* orthorhombic MgSr₃O₄ [Cmmm]: r²SCAN orientationally averaged electronic relative permittivity εr,∞ 3.553, n∞ (orientational average) 1.885
* RbK2P [Fm-3m]: r²SCAN electron band mass 0.19 m0
* tetragonal TiMgLi₂Se₄ [I4̄]: r²SCAN hole effective mass mh* harmonically averaged over directions 1.222 m0
* tetragonal InCuPd₂ [I4/mmm]: HSE12 DOS within ~0.2 eV of EF 0.192 states/eV per atom, ⟨vF⟩ 13.20 10⁵ m/s
* rhombohedral AlCdSbSe [R3m]: r²SCAN computed minimum direct energy gap 0.883 eV
* Ti2Fe [Cmcm]: r2SCAN+SOC DOS within ~0.2 eV of EF 0.683 states/eV per atom
* rhombohedral Ga₂In₃As₄Sb [R3m], biaxial ε∥ = +1%, (0001) plane: r²SCAN (remark: without LO-TO splitting) highest-frequency Γ mode without LO–TO splitting 248 cm⁻¹
* orthorhombic Y₄GaN₅ [Imm2]: M06-SX computed minimum direct energy gap 3.171 eV
* Ba2FeO3 [Immm]: r²SCAN DOS within ~0.4 eV of EF 0.116 states/eV per atom, DOS spin polarization near EF 27.56 %, max. atomic spin moment ms 3.472 μB
* tetragonal TiAg₂BeO₄ [I4̄2m]: r²SCAN lowest zone-centre optic mode frequency (negative when imaginary) 16.98 cm⁻¹, orientationally averaged electronic relative permittivity εr,∞ 4.858, n∞ (orientational average) 2.204
* Ir5Pt3 [P4/mmm]: r2SCAN-L DOS within ~0.2 eV of EF 1.368 states/eV per atom
* rhombohedral GaYSc₂N₄ [R3m]: CAM-B3LYP computed minimum direct energy gap 5.919 eV
* rhombohedral Al₄ZnSb₄S [R3m], +1.12% shear, axes [0001] and [11̄00]: GGA-PBEsol E_strained − E_unstrained 0.265 meV atom⁻¹, shear stress 0.276 GPa
* Ba3MoO6 [C2/m], +1.5% biaxial strain in the (001) plane: HISS+SOC computed Eg 4.06 eV
* trigonal Al₂MoW₃C₂ [P3m1]: GGA-PBEsol DOS within ~0.2 eV of EF 0.575 states/eV per atom, Hill shear modulus 115.9 GPa, VRH-averaged elastic modulus E 295.5 GPa, elastic constant C11 337.5 GPa, elastic constant C12 101.2 GPa, elastic constant C13 186.1 GPa
* monoclinic PbSnMg₂S₂Se₂ [Cm], -2% strain applied along the [001] axis: GGA-PBEsol lowest zone-centre optic mode frequency (negative when imaginary) 54.75 cm⁻¹